Calculated properties

BaMgTe3 (space group P21/c); r²SCAN; net magnetization: 0.00 Bohr magnetons per atom
CuNb2F12 (space group P-1, triclinic); r2SCAN+U; theoretical density: 3.80 g/cm^3